DFT results

- tetragonal InLiO (P4/mmm, tetragonal): revPBE+D3(BJ) volume 13.2 Å³ per atom